Simulation summary

According to r²SCAN ΔSCF on r²SCAN+rVV10 geometries, a C atom (in C12H34N4Zr; bonded to 3 H and C; C-C 1.53 Å; one of 3 alike) of reacted Zr(NEtMe)4 (turned into C12H34N4Zr (with H2 from the slab, on O)) on (101) surface of α-cristobalite SiO$_{2}$ with a single-silanol density of 4.9 nm⁻² (θ = 0.61 nm⁻²) (remark: not checked against measurements; other products may be lower) has a core-level C 1s binding-energy shift (relative to C bonded to 3 H and C in gaseous Zr(NEtMe)4) of 0.99 eV, an initial-state part of the C 1s shift (relative to C bonded to 3 H and C in gaseous Zr(NEtMe)4) of 1.52 eV and a final-state (screening) part of the C 1s shift (relative to C bonded to 3 H and C in gaseous Zr(NEtMe)4) of -0.53 eV.